Simulation summary

At the r2SCAN level, Zn substituting for Li in Li2MnBr4 (space group Cmmm) (1 in 8) (remark: doubtful) shows a computed energy gap between occupied and unoccupied states of 0.553 eV. At the PBEsol level, neutral interstitial Cu (Cuᵢ) in Zn₂Cr₃AlSe₈ (space group R3̄m) (28-site supercell) (remark: doubtful: the moment doesn't fit the electron count, so bands are partly filled on this k-mesh) shows a computed energy gap between occupied and unoccupied states of 0.000 eV. At the LDA level, Bi substituting for Se (site 3 of 4) in Cd5HgSe6 (space group R3) (1 in 12) shows a computed energy gap between occupied and unoccupied states of 0.000 eV. At the vdW-DF-cx level, a N atom occupying a S lattice site (NS) in zinc blende mercury sulfide (site fraction 1/16) shows a computed energy gap between occupied and unoccupied states of 0.000 eV.